Computed values

compound	space group	system	theory	remark	result
ruthenium aluminide	Pm-3m	at stoichiometry	RPBE + transition-state theory with r2SCAN vibrations	the same calculation in r2SCAN missed its lab check on diffusion in compounds; uses lower magnetic states in which it wasn't relaxed; a lower path may exist	Arrhenius activation energy at 300 °C of the net-transport (not tracer) diffusivity of Ru 3.37 eV; log10 of the net-transport (not tracer) diffusivity of Ru in cm²/s at 100 °C -47.0; log10 of the net-transport (not tracer) diffusivity of Ru in cm²/s at 300 °C -31.1; log10 of the net-transport (not tracer) diffusivity of Ru in cm²/s at 400 °C -26.7
Σ5 (310)[001] symmetric tilt coincidence-site-lattice boundary in CsCl-type RhAl with Mn occupying the Rh site	-	solute concentration at the boundary of 1 atom/0.84 nm²	RPBE	not checked against measurements	segregation energy from a substitutional site in bulk RhAl (negative if bound) (most stable site) -0.27 eV
tetragonal LaC2	I4/mmm	r2SCAN structure	r2SCAN + SOC + Boltzmann transport with a constant mean free path	the same calculation in r2SCAN missed its lab check	apparent carrier density from the size of the mean Hall coefficient at 295 K 2.29 ×10²² cm⁻³; Hall mobility at 295 K per nm of mean free path 2.15 cm²/(V s)
baddeleyite-type hafnia	-	N–Zr defect pair (N_i–Zr_Hf), charge +2, C1 symmetry, atom: the defect's N, with 2 O, 1 Zr and 3 Hf as neighbours	DFT-r2SCAN	-	on-site force constant (stiffest axis, with all other atoms held) 42.2 eV/Å²; on-site force constant (middle axis, with all other atoms held) 29.1 eV/Å²; on-site force constant (softest axis, with all other atoms held) 4.47 eV/Å²